First-principles data

According to optPBE-vdW, ordered Cd₀.₅Zn₀.₅GeAs₂ (I-4, no. 82) ([001] axis strained uniaxially by +1.6%) has a strain-induced change in total energy of 0.982 meV atom⁻¹ and a uniaxial stress σ (positive in tension) of 0.785 GPa.
At the PET-MAD-S 1.6+D3(BJ) (machine-learned potential) level, CuInBr4 (C2/m) (-2.4% biaxial strain in the (100) plane) shows a strain-induced change in total energy of 7.338 meV atom⁻¹ and an average in-plane stress (σxx + σyy)/2 (tensile > 0) of -1.922 GPa.
According to MACE-MPA-0 (machine-learned potential), CoIrZr₂ (R-3m, no. 166) (+0.75% [110]/[001] shear strain) has a strain-induced change in total energy of 0.129 meV atom⁻¹ and a shear stress of 0.320 GPa.
At the PET-OMAD-S+D3(BJ) (machine-learned potential) level, willemite-type zinc germanate ([0001] axis strained uniaxially by -2%) shows a strain-induced change in total energy of 2.572 meV atom⁻¹ and a uniaxial stress σ (positive in tension) of -3.108 GPa.
According to DFT (PBEsol), CoLa₅Sn (P4/mmm, no. 123) ((001) biaxial strain, ε = -3.6%) has a strain-induced change in total energy of 19.11 meV atom⁻¹ and an average in-plane stress (σxx + σyy)/2 (tensile > 0) of -3.057 GPa.
At the DFT (PBEsol) level, Al₂InN₆Sc₃ (Amm2, no. 38) ([010] axis strained uniaxially by +2.4%) shows a strain-induced change in total energy of 4.903 meV atom⁻¹ and a uniaxial stress σ (positive in tension) of 6.303 GPa.
At the SCAN level, Pb7Se3Te4 (R-3m) (+1.6% uniaxial strain along [0001]) shows a strain-induced change in total energy of 1.107 meV atom⁻¹ and a uniaxial stress σ (positive in tension) of 0.715 GPa.
At the DFT (r2SCAN) level, AlRe₈Ti₃ (P3m1, no. 156) ((0001) biaxial strain, ε = +3%) shows a strain-induced change in total energy of 34.49 meV atom⁻¹ and an average in-plane stress (σxx + σyy)/2 (tensile > 0) of 11.33 GPa.
At the PET-OMat-S (machine-learned potential) level, a free-standing 2D crystal of niobium disulfide (uniaxial strain of +2% in the sheet plane, transverse to the shortest primitive vector, no Poisson relaxation) shows a strain-induced change in total energy of 3.253 meV atom⁻¹ and a uniaxial membrane stress (negative in compression) of 1.507 N/m.
At the MEAM (force field) level, CoFe₂ (P-3m1, no. 164) ((0001) biaxial strain, ε = -1.2%) shows a strain-induced change in total energy of 4.577 meV atom⁻¹ and an average in-plane stress (σxx + σyy)/2 (tensile > 0) of -5.382 GPa.
At the MACE-MPA-0+D3(BJ) (machine-learned potential) level, NaHg2GaS4 (I-42m) (+1.5% biaxial strain in the (001) plane) shows a strain-induced change in total energy of 0.912 meV atom⁻¹ and an average in-plane stress (σxx + σyy)/2 (tensile > 0) of 0.409 GPa.
According to MACE-MPA-0 (machine-learned potential), ErPt₄Si₃Sr₂ (P-4m2, no. 115) ((001) biaxial strain, ε = -2%) has a strain-induced change in total energy of 4.734 meV atom⁻¹ and an average in-plane stress (σxx + σyy)/2 (tensile > 0) of -1.879 GPa.